At the r2SCAN level, the ordered PbMg0.5Zn3.5SnO4(001) surface in P1 shows an adsorption energy of intact H2O (r²SCAN) of -1.03 eV.
According to r2SCAN, the ScPd3(10-10) surface in P6_3/mmc has an electron work function of 4.69 eV.
At the DD-RSH-CAM with spin-orbit coupling level, SrLaAlTiO6 in R3 shows a theoretical bandgap energy of 5.81 eV.
According to r2SCAN, Ti3Co4Be7Si in Fm-3m has a theoretical density of 5.00 g/cm^3, an E_coh of 4.67 eV/atom and a DOS at the Fermi level of 0.363 per eV per atom.
At the r2SCAN+rVV10 level, PbThCl6 in P-1 (NSP calculation) shows a V/N of 28.3 Å³/atom.
At the PBEsol level, Ba3(O2)7 in Cmmm shows a formation energy per atom of -1.08 eV/atom.
According to PBEsol, Zr2Si3 in Pmmn has a bulk modulus K of 141 GPa.
At the the study of adsorption in HSE06 (starting from r2SCAN's structures) level, the Zr5Pd5Cu2Au8(010) surface in P2/c shows a hybrid-DFT (HSE06) adsorption energy for *H of -0.42 eV.
According to r2SCAN, NiPd2Te2 in Ibam has a V/N of 18.7 Å³/atom.
According to r2SCAN, the (010) surface of LaRh2Si in Cmcm (slab: large) has a *H2O adsorption energy ΔE from r2SCAN of -0.61 eV, a *NH3 adsorption energy ΔE from r2SCAN of -0.84 eV and a H2O adsorption energy minus NH3 adsorption energy with the r2SCAN meta-GGA functional of 0.23 eV.
At the r2SCAN level, the (21-31) surface of CaNi2Zn3 in P6/mmm (no spin) shows a surface formation energy of 1.33 J/m2.
According to r2SCAN, the (0001) facet of Ba3O2(O2) in P6_3mc (remark: may be polar) has a surface formation energy of 0.48 J/m2.
At the r2SCAN level, Na2Pd2N in P4/mmm shows a bulk modulus K of 89 GPa.
At the r2SCAN+rVV10 level, ordered Rb0.5Na1.5O in R-3m shows a V/N of 17.0 Å³/atom.
According to r2SCAN, the RuSiAsP(100) surface in Pnma has an E_vac − E_VBM of 5.33 eV.
At the r2SCAN level, the L21 Ru2TiSi(100) surface shows a surface formation energy of 3.09 J/m2.